Calculated properties

Task: estimate the HSE06 + one-dimensional multiphonon theory result for Zn on Ga's site next to a vacancy of Ga in wurtzite GaN (P63mc) (net spin 2 μB at charge -2 and 1 μB at charge -3, in a metastable form at charge -3) (remark: the pair isn't bound at some charges; from an extrapolated curve; such values missed their lab check badly, and real capture can be far faster).
Answer: direct multiphonon electron capture cross-section at 300 K, charge state -2 9.2e-21 cm², direct multiphonon electron capture cross-section at 150 K, charge state -2 1e-21 cm², direct multiphonon electron capture cross-section at 450 K, charge state -2 2.7e-20 cm², direct multiphonon electron capture coefficient at 300 K for the defect in charge state -2 2.4e-13 cm³/s and thermal activation energy of σn near 300 K, electron capture at q = -2 0.07 eV

Task: estimate the DD-r2SCAN + one-dimensional multiphonon theory with HSE06 coupling result for C on the O site complexed with interstitial H in beta-Ga2O3 (O site, CN = 3 (Ga), d_avg = 1.91 Å, M = 0 μB (q = +3), 1 μB (q = +2), metastable at q = +3) (remark: it has rearranged away from the named sites; one charge is never the lowest (negative U); from an extrapolated curve; other routes probably dominate; such values missed their lab check badly, and real capture can be far faster).
Answer: direct multiphonon electron capture cross-section at 300 K, charge state +3 5.7e-19 cm²

Q: What does r2SCAN + one-dimensional multiphonon theory with HSE06 coupling give for Cr on Ti's site in tetragonal SrTiO3 (I4/mcm) (net spin 1 μB at charge +1 and 2 μB at charge 0) (remark: the carrier changes its orbital on the way; depends on the cell's size; may include a distortion of the host itself; other routes probably dominate; such values missed their lab check badly, and real capture can be far faster)?
A: The direct multiphonon electron capture cross-section at 300 K, charge state +1 is 7.1e-17 cm².

Task: estimate the DD-r2SCAN + one-dimensional multiphonon theory with HSE06 coupling result for a substitutional Sn impurity complexed with interstitial Cl in diamond cubic Si (Fd-3m) (total spin moment of 0 μB in the +1 charge state and 1 μB in the 0 charge state) (remark: the pair isn't bound at some charges; from an extrapolated curve; near or past the s-wave limit, so it only shows fast capture; such values missed their lab check badly, and real capture can be far faster).
Answer: direct multiphonon electron capture cross-section at 300 K, charge state +1 9.8e-13 cm²

Q: What does HSE06 + one-dimensional multiphonon theory give for Mg on the Ge site in quartz-type GeO2 (total spin moment of 1 μB in the +1 charge state and 0 μB in the 0 charge state) (remark: it has rearranged away from the named sites; the same atoms are lower as another defect; the carrier moves to other atoms on the way, and a lower barrier may exist; such values missed their lab check badly, and real capture can be far faster)?
A: The hole capture cross section by direct multiphonon emission at 300 K for the defect in charge state 0 is 2.1e-16 cm², the hole capture cross section by direct multiphonon emission at 150 K for the defect in charge state 0 is 2.3e-16 cm², the hole capture cross section by direct multiphonon emission at 450 K for the defect in charge state 0 is 2.3e-16 cm², the direct multiphonon rate coefficient for hole capture at T = 300 K into the defect with initial charge q = 0 is 7.7e-10 cm³/s and the Ea(σp) near 300 K, q = 0 before capture is 0.00 eV.

Task: estimate the HISS + one-dimensional multiphonon theory with HSE06 coupling result for N on the O site complexed with N on the O site in m-HfO2 (4-fold Hf-coordinated O site (mean distance 2.20 Å) and 4-fold Hf-coordinated O site (mean distance 2.20 Å), total magnetic moment 1 μB for q = -1 and 0 μB for q = -2, metastable configuration for q = -2) (remark: one charge is never the lowest (negative U); the pair isn't bound at some charges; the host also self-traps holes; from an extrapolated curve; other routes probably dominate; depends on where the coupling is taken; such values missed their lab check badly, and real capture can be far faster).
Answer: hole capture cross section by direct multiphonon emission at 300 K for the defect in charge state -2 7.3e-22 cm²

Q: What does HSE06 + one-dimensional multiphonon theory give for As on the Si site complexed with a missing Si atom in 4H-SiC (Si(k) and Si(k) sites, total magnetization 2 μ_B (q = -1) and 1 μ_B (q = -2)) (remark: the spin is unsure; from an extrapolated curve; such values missed their lab check badly, and real capture can be far faster)?
A: The direct multiphonon electron capture cross-section at 300 K, charge state -1 is 1.5e-20 cm², the direct multiphonon electron capture cross-section at 150 K, charge state -1 is 3.5e-21 cm², the direct multiphonon electron capture cross-section at 450 K, charge state -1 is 3.5e-20 cm², the direct multiphonon electron capture coefficient at 300 K for the defect in charge state -1 is 2.9e-13 cm³/s and the thermal activation energy of σn near 300 K, electron capture at q = -1 is 0.05 eV.

Task: estimate the r2SCAN + one-dimensional multiphonon theory with HSE06 coupling result for Fe on La's site in hexagonal La2O3 (P-3m1) (net spin 6 μB at charge +1 and 5 μB at charge 0) (remark: the spin is unsure; the host also self-traps holes; from an extrapolated curve; such values missed their lab check badly, and real capture can be far faster).
Answer: hole capture cross section by direct multiphonon emission at 300 K for the defect in charge state 0 1.1e-17 cm²

Q: What does DD-r2SCAN + one-dimensional multiphonon theory with HSE06 coupling give for Ta on Al's site in alpha-Al2O3 (R-3c) (net spin 2 μB at charge 0 and 3 μB at charge -1) (remark: such values missed their lab check badly, and real capture can be far faster)?
A: The direct multiphonon electron capture cross-section at 300 K, charge state 0 is 1e-17 cm².

Q: What does HSE06 + one-dimensional multiphonon theory give for Re on Sn's site in rutile SnO2 (P42/mnm) (net spin 0 μB at charge +3 and 1 μB at charge +2) (remark: other routes probably dominate; such values missed their lab check badly, and real capture can be far faster)?
A: The direct multiphonon electron capture cross-section at 300 K, charge state +3 is 4.2e-20 cm², the direct multiphonon electron capture cross-section at 150 K, charge state +3 is 7.7e-21 cm², the direct multiphonon electron capture cross-section at 450 K, charge state +3 is 2.8e-19 cm², the direct multiphonon electron capture coefficient at 300 K for the defect in charge state +3 is 1e-12 cm³/s and the thermal activation energy of σn near 300 K, electron capture at q = +3 is 0.10 eV.

Q: What does r2SCAN + one-dimensional multiphonon theory with HSE06 coupling give for Au on the Zr site in monoclinic ZrO2 (P21/c) (total spin moment of 1 μB in the 0 charge state and 0 μB in the -1 charge state) (remark: one charge is never the lowest (negative U); the host also self-traps holes; from an extrapolated curve; other routes probably dominate; such values missed their lab check badly, and real capture can be far faster)?
A: The hole capture cross section by direct multiphonon emission at 300 K for the defect in charge state -1 is 3.1e-16 cm².

Q: What does HISS + one-dimensional multiphonon theory with HSE06 coupling give for Zr on C's site in C (Fd-3m) (net spin 0 μB at charge 0 and 1 μB at charge -1) (remark: such values missed their lab check badly, and real capture can be far faster)?
A: The direct multiphonon electron capture cross-section at 300 K, charge state 0 is 5.9e-15 cm².

Q: What does DD-r2SCAN + one-dimensional multiphonon theory with HSE06 coupling give for Fe on Y's site in cubic Y2O3 (Ia-3) (on the Y site with 6 O neighbours at a mean 2.28 Å, net spin 4 μB at charge -1 and 3 μB at charge -2, in a metastable form at charge -1) (remark: a lower electronic state was found; a real capture probably passes through an excited state; such values missed their lab check badly, and real capture can be far faster)?
A: The direct multiphonon electron capture cross-section at 300 K, charge state -1 is 1.7e-18 cm².

Q: What does HSE06 + one-dimensional multiphonon theory give for Al on the Si site complexed with a missing N atom in β-Si3N4 (3-fold Si-coordinated N site, mean distance 1.73 Å, total magnetic moment 0 μB for q = +2 and 1 μB for q = +1) (remark: one charge is never the lowest (negative U); such values missed their lab check badly, and real capture can be far faster)?
A: The hole capture cross section by direct multiphonon emission at 300 K for the defect in charge state +1 is 2.3e-21 cm², the hole capture cross section by direct multiphonon emission at 150 K for the defect in charge state +1 is 1.4e-22 cm², the hole capture cross section by direct multiphonon emission at 450 K for the defect in charge state +1 is 8e-21 cm², the direct multiphonon rate coefficient for hole capture at T = 300 K into the defect with initial charge q = +1 is 2.6e-14 cm³/s and the Ea(σp) near 300 K, q = +1 before capture is 0.09 eV.

Task: estimate the HSE06 + one-dimensional multiphonon theory result for Fe on the Ti site in anatase TiO2 (total spin moment of 3 μB in the +1 charge state and 4 μB in the 0 charge state) (remark: the same atoms are lower as another defect; from an extrapolated curve; other routes probably dominate; such values missed their lab check badly, and real capture can be far faster).
Answer: direct multiphonon electron capture cross-section at 300 K, charge state +1 2.9e-23 cm², direct multiphonon electron capture cross-section at 150 K, charge state +1 1.7e-23 cm², direct multiphonon electron capture cross-section at 450 K, charge state +1 9.3e-23 cm², direct multiphonon electron capture coefficient at 300 K for the defect in charge state +1 3.7e-16 cm³/s and thermal activation energy of σn near 300 K, electron capture at q = +1 0.06 eV

Task: estimate the DD-r2SCAN + one-dimensional multiphonon theory with HSE06 coupling result for a substitutional Si impurity complexed with a vacancy in diamond-cubic Ge (total spin moment of 2 μB in the -2 charge state and 1 μB in the -3 charge state) (remark: the spin is unsure; the pair isn't bound at some charges; depends on the cell's size; from an extrapolated curve; other routes probably dominate; such values missed their lab check badly, and real capture can be far faster).
Answer: direct multiphonon electron capture cross-section at 300 K, charge state -2 4.5e-17 cm²

Q: What does DD-r2SCAN + one-dimensional multiphonon theory with HSE06 coupling give for Ni on the Mg site in B1 MgO (total spin moment of 1 μB in the +1 charge state and 2 μB in the 0 charge state) (remark: the carrier changes its orbital on the way; from an extrapolated curve; other routes probably dominate; such values missed their lab check badly, and real capture can be far faster)?
A: The hole capture cross section by direct multiphonon emission at 300 K for the defect in charge state 0 is 8.6e-19 cm².

Q: What does DD-r2SCAN + one-dimensional multiphonon theory with HSE06 coupling give for a missing As atom complexed with interstitial H in zinc-blende GaAs (F-43m) (total spin moment of 1 μB in the -1 charge state and 0 μB in the -2 charge state) (remark: one charge is never the lowest (negative U); the same atoms are lower as another defect; one vibration describes it poorly; such values missed their lab check badly, and real capture can be far faster)?
A: The direct multiphonon electron capture cross-section at 300 K, charge state -1 is 5.1e-19 cm².

Q: What does DD-r2SCAN + one-dimensional multiphonon theory with HSE06 coupling give for Ir on the In site in bixbyite In2O3 (Ia-3) (6-fold O-coordinated In site, mean distance 2.18 Å, total magnetic moment 3 μB for q = +3 and 2 μB for q = +2) (remark: the host also self-traps holes; the repulsion is overstated; such values missed their lab check badly, and real capture can be far faster)?
A: The hole capture cross section by direct multiphonon emission at 300 K for the defect in charge state +2 is 1.1e-24 cm².

Q: What does r2SCAN + one-dimensional multiphonon theory with HSE06 coupling give for Al on Ga's site next to a vacancy of Ga in InGaZnO4 (P2/m) (with its cations ordered, net spin 1 μB at charge 0 and 0 μB at charge -1) (remark: the spin is unsure; one charge is never the lowest (negative U); the carrier changes its orbital on the way; from an extrapolated curve; other routes probably dominate; such values missed their lab check badly, and real capture can be far faster)?
A: The hole capture cross section by direct multiphonon emission at 300 K for the defect in charge state -1 is 1.6e-14 cm².

Q: What does HSE06 + one-dimensional multiphonon theory give for antisite Se on the Zn sublattice in zinc-blende ZnSe (total spin moment of 1 μB in the +1 charge state and 0 μB in the 0 charge state) (remark: from an extrapolated curve; other routes probably dominate; such values missed their lab check badly, and real capture can be far faster)?
A: The direct multiphonon electron capture cross-section at 300 K, charge state +1 is 2.6e-22 cm², the direct multiphonon electron capture cross-section at 450 K, charge state +1 is 5.6e-20 cm², the direct multiphonon electron capture coefficient at 300 K for the defect in charge state +1 is 8.5e-15 cm³/s and the thermal activation energy of σn near 300 K, electron capture at q = +1 is 0.38 eV.